With r2SCAN+rVV10, we obtain for the reaction O-H* + SiH2Me2 → O-SiHMe2* + H2 (first ligand exchange) on amorphous SiO2 with 4.1 OH per nm² (1.45 nm² cell) (remark: one patch of a glass that a learned potential made) a zero-point correction to the barrier height measured from the adsorbed reactants of -0.13 eV, a zero-point energy correction to the transition-state energy relative to the separated reactants of -0.10 eV, a ZPE contribution to the adsorption energy of the intact reactant of 0.03 eV and a ZPE contribution to ΔE$_{rxn}$ (separated products relative to separated reactants) of -0.20 eV.